According to GGA-PBEsol, V(Rb)^0 in cubic CsRbKCrF6 in No. 216 (40-atom cell, from the pure elements) has a defect formation energy of 3.06 eV.
According to LAK, Al(In)^0 in hexagonal indium aluminum carbide InAl3C3 in No. 187 (28-atom cell, from the pure elements) (remark: doubtful: it includes the strain energy of another functional's geometry) has a defect formation energy of -0.71 eV.
According to GGA-PBEsol, V(Ga)^0 (next to 4 Sb) in tetragonal Ga3AsSb2 in No. 119 (30-atom cell, from the pure elements) has a defect formation energy of 1.84 eV.
According to PBE+D4, V(Zn)^0 (next to 4 S) in trigonal CdZn3S3Se in No. 156 (under +3% of biaxial strain in the (0001) plane (on the ordered crystal's own axes), 32-atom cell, from the pure elements) (remark: doubtful: it includes the strain energy of another functional's geometry) has a defect formation energy of 4.01 eV.
At the MACE-MPA-0 (machine-learned potential) level, V(N)^0 (site 1 of 4) in monoclinic Ga2NAs in No. 8 (32-atom cell, from the pure elements) shows a defect formation energy of 1.25 eV.
According to PET-OMAD-S (machine-learned potential), a neutral Sc-on-Al antisite in ScCu2AlO4 in C2/m (32-atom cell, from the pure elements) has a defect formation energy of -1.39 eV.
According to GGA-PBEsol, V(O)^0 (next to 2 Mg and 4 Zn) in monoclinic magnesium zinc oxide Mg3Zn2O5 in No. 12 (30-atom cell, from the pure elements) has a defect formation energy of 4.95 eV.
At the GGA-PBEsol level, a neutral Hf vacancy in HfTiGa4 in I-4m2 (24-atom cell, from the pure elements) shows a defect formation energy of 2.15 eV.
According to SevenNet-0 (machine-learned potential), V(O)^0 in body-centered tetragonal zinc oxide (under +3% of biaxial strain in the (001) plane, 32-atom cell, O-rich) has a defect formation energy of 4.46 eV.
At the GGA-PBEsol level, a neutral N vacancy (next to 6 Hf) in Hf3ZrN4 in Pm-3m (32-atom cell, from the pure elements) shows a defect formation energy of 3.59 eV.
At the SevenNet-0 (machine-learned potential) level, Vac(V)^0 in trigonal vanadium diselenide in No. 164 (under +1.5% of biaxial strain in the (0001) plane, 24-atom cell, V-rich) (remark: doubtful: it includes the strain energy of another functional's geometry) shows a defect formation energy of 2.91 eV.
According to SevenNet-0 (machine-learned potential), a neutral F interstitial in Si5GeN8 in Pm (28-atom cell, from the pure elements) has a defect formation energy of -0.64 eV.
According to LDA, a neutral Si vacancy (next to 4 Si) in SnSi7 in P-43m (32-atom cell, Si-rich) has a defect formation energy of 2.58 eV.
According to PET-OMat-S+D3(BJ) (machine-learned potential), V(Hf)^0 (site 3 of 3) in trigonal Hf3SSe5 in No. 156 (63-atom cell, from the pure elements) has a defect formation energy of 6.97 eV.
At the GGA-PBE level, Si(Ge)^0 in orthorhombic Pt2GeSi in No. 51 (32-atom cell, from the pure elements) (remark: doubtful: it includes the strain energy of another functional's geometry) shows a defect formation energy of -0.76 eV.
According to LDA, a neutral Zr vacancy in ZrSiS in Cmme (under +1.6% of biaxial strain in the (110) plane, 24-atom cell, from the pure elements) (remark: doubtful: it includes the strain energy of another functional's geometry) has a defect formation energy of 5.04 eV.
At the AM05 level, Mg(Zn)^0 in rhombohedral magnesium zinc oxide MgZnO2 in No. 166 (under -1.5% of biaxial strain in the (0001) plane ({111} on the underlying cubic axes), 28-atom cell, from the pure elements) shows a defect formation energy of -2.88 eV.
According to PET-OMat-S+D3(BJ) (machine-learned potential), V(N)^0 (next to 1 Al and 3 Ga) in trigonal gallium aluminum nitride GaAlN2 in No. 156 (32-atom cell, from the pure elements) has a defect formation energy of 3.40 eV.
According to GGA-PBE, V(W)^0 in a sheet of tungsten ditelluride (36-atom cell, W-rich) has a defect formation energy of 2.09 eV.
At the LDA level, Co(Pt)^0 in orthorhombic intermetallic RuCo2PtAl4 in No. 65 (under -1.5% of biaxial strain in the (001) plane ({100} on the underlying tetragonal axes), 32-atom cell, from the pure elements) (remark: doubtful: it includes the strain energy of another functional's geometry) shows a defect formation energy of 1.15 eV.
According to SevenNet-0 (machine-learned potential), V(O)^0 (site 2 of 2) in monoclinic HfZrGe2O8 in No. 5 (24-atom cell, from the pure elements) has a defect formation energy of 3.96 eV.
At the LDA level, a neutral S interstitial in Zr2CS MAX phase in P63/mmc (32-atom cell, from the pure elements) (remark: doubtful: it includes the strain energy of another functional's geometry) shows a defect formation energy of 3.65 eV.
According to GGA-PBE, Ag(Pt)^0 in rhombohedral intermetallic PtAgCu3 in No. 160 (35-atom cell, from the pure elements) has a defect formation energy of 0.63 eV.
At the GGA-PBE level, a neutral N vacancy (site 8 of 8) in In2GaAl5N8 in P3m1 (48-atom cell, from the pure elements) shows a defect formation energy of 4.37 eV.
According to MACE-MPA-0 (machine-learned potential), C(i)^0 in orthorhombic tungsten molybdenum nitride WMo3N2 in No. 25 (24-atom cell, from the pure elements) has a defect formation energy of 0.18 eV.
At the r²SCAN level, Nb(W)^0 in hexagonal niobium tungsten aluminum carbide NbWAlC in No. 187 (32-atom cell, from the pure elements) shows a defect formation energy of -1.35 eV.
At the GGA-PBEsol level, a neutral Ge vacancy (site 2 of 2) in SiGe in P63mc (32-atom cell, Ge-rich) (remark: doubtful) shows a defect formation energy of 2.33 eV.
At the MACE-MPA-0 (machine-learned potential) level, Zr(Ni)^0 in cubic intermetallic ZrNi2 in No. 227 (24-atom cell, Ni-rich) shows a defect formation energy of 2.50 eV.
According to MS2, V(N)^0 in chalcopyrite magnesium silicon nitride in No. 122 (32-atom cell, from the pure elements) (remark: doubtful: it includes the strain energy of another functional's geometry) has a defect formation energy of 5.46 eV.
According to SevenNet-l3i5 (machine-learned potential), a neutral Ba vacancy in BaMg4Si3 in P4/mmm (32-atom cell, from the pure elements) has a defect formation energy of 2.28 eV.
At the LDA level, V(P)^0 (site 3 of 3) in monoclinic Ga2BP3 in No. 9 (36-atom cell, from the pure elements) shows a defect formation energy of 3.79 eV.
At the revPBE level, V(O)^0 (site 2 of 3) in orthorhombic Si3GeO8 in No. 65 (24-atom cell, from the pure elements) (remark: doubtful: it includes the strain energy of another functional's geometry) shows a defect formation energy of 4.08 eV.